First-principles data

Pb6SiO8 (F-43m, No. 216), at the lattice parameters of Sn6SiO8
functional: DD-r²SCANH
computed band gap: 3.35 eV

ScTiZr6Cu4 (I4mm, No. 107), +1.2% equibiaxial strain in (001)
functional: HSE06
computed band gap: 0.00 eV

cubic CdTe, applied [001]–[110] shear of +3.38%
functional: HSE06
computed band gap: 1.42 eV
expt.: unstrained CdTe (zincblende, F-43m): band gap 1.43 eV (298 K)

NaFeO6Cl (P312, No. 149)
functional: HSE06
computed band gap: 2.98 eV

Mg3CdO4 (Pmmm, No. 47)
functional: DD-r²SCANH
computed band gap: 4.65 eV

Ga2Al2P3Sb (C2, No. 5), at 6 gigapascals
functional: DD-RSH-CAM
computed band gap: 1.62 eV

orthorhombic WO3 (Pbcn, No. 60), at 12 gigapascals
functional: M08-SO
computed band gap: 6.07 eV
expt.: WO3 (P21/c) at ambient pressure: band gap 2.7 eV

Mn2WCo3Pt3Ni3 (P-1)
functional: HSE06
computed band gap: 0.00 eV

Y2S (P63mc, No. 186)
functional: LDA
computed band gap: 0.00 eV

Gd3ZrO (P-4m2, No. 115), -4.5% [001] uniaxial strain
functional: HSE06
computed band gap: 0.00 eV

GaAlBiSb (Cc, No. 9), applied [001]–[010] shear of +4.5%
functional: HISS
computed band gap: 0.73 eV

RbLi2SeCl (I4mm, No. 107)
functional: LAK
computed band gap: 3.49 eV

GeSi9C2 (Pmm2, No. 25), +2.4% strain along [100], no Poisson relaxation
functional: LDA
computed band gap: 0.00 eV

Ba3CaRu2O9 (P-3m1)
functional: HSE06
computed band gap: 0.00 eV

HgZn4Se2Te3 (R3m, No. 160)
functional: GW (G0W0@r²SCAN)
computed band gap: 0.67 eV

InAlPSb (Pmm2), on the lattice of InGaPSb
functional: HSE12s
computed band gap: 0.93 eV